r2SCAN+rVV10 gives Au3Cu4 [Imm2] (+2% isotropic strain within the (001) plane) a theoretical band gap of 0.00 eV. revPBE+D3(BJ) gives Si2GeO6 [C2] (+2.25% equibiaxial strain in (001), other strain components zero) a theoretical band gap of 4.52 eV. GW (G0W0@PBE) gives SnTeO4 [Cmmm] a theoretical band gap of 1.34 eV. When Si3N4 (amorphous) is measured, the band gap is 5.0 eV (stoichiometric). HSE06@PBE predicts that β-silicon nitride has a theoretical band gap of 5.72 eV.